Calculated properties

Q: What does r²SCAN on r²SCAN+rVV10 geometries give for a surface Hf atom (bonded to 3 O and 4 F, and to O of the adsorbate; 2.1 Å below the adsorbate-free surface's top heavy atom) beside intact adsorbed iPrOH on HfO2(-111) (monoclinic, fluorinated, F coverage 18.3 nm⁻²) (coverage = 0.76/nm2) (remark: the surface is metastable, as it has a lower form; a bond of the surface opens)?
A: The net Bader charge of the hafnium atom in the ground state is 2.73 e and the final-state Bader charge of Hf, including the core-hole charge is 2.90 e.